Calculated properties

[MACE-MPA-0 (machine-learned potential)] CoNiIn2 (P4/mmm), -2.4% biaxial strain in the (001) plane: lowest ω_opt(Γ) (< 0 if imaginary) = 105.0 cm⁻¹